First-principles data

1. SnTi₃ (Pm3̄m, No. 221), Ta_Sn defect, substitution level 1/8: BLYP D(E) averaged from about 0.4 eV below to about 0.4 eV above E_F 1.419 states/eV per atom